Formula  Case  Functional  Remark  ¹⁷⁷Hf principal hyperfine coupling constant (smallest in magnitude) [MHz]  ¹⁷⁷Hf principal hyperfine coupling constant (middle by magnitude) [MHz]  Hafnium-177 hyperfine interaction tensor eigenvalue farthest from zero [MHz]
m-hafnium oxide  complex formed by a Ca dopant on a Hf site and a N dopant on an O site, charge 0, spin 1/2, on the O site with 3 Hf at a mean 2.08 Å, about C1 symmetry, nucleus: Hf with 6 O at 2.05 to 2.25 Å and 1 N at 2.40 Å, 2.4 Å from the atom with the most spin  HSE06  the isotropic part lacks core polarization  -6.94  -10.4  -12.2